Simulation summary

formula & case & functional & remark & ΔE_sol for host + bixbyite Sc₂O₃ → Sc-doped host + monoclinic ZrO₂ [eV per Sc] & absolute difference in vacuum-level step between the doped and undoped films [eV] \\
\hline
unsupported (101) nanosheet comprising 6 cationic layers of t-ZrO₂ (P42/nmc) & 2 Sc on Zr sites and 1 O vacancy per 45 Å² cell, dopants in the innermost layers, clean surfaces, indices of the 3.6 × 3.6 × 5.2 Å bulk cell & PBEsol on r2SCAN+rVV10 geometries & not checked against measurements; the doped film is only metastable; includes a rearrangement of a face & 0.449 & 0.33 \\